Simulation summary

At the BEEF-vdW level, SnLa3N2 (space group I4/mmm) shows a density of states within about 0.2 eV of the Fermi level of 0.581 states/eV per atom.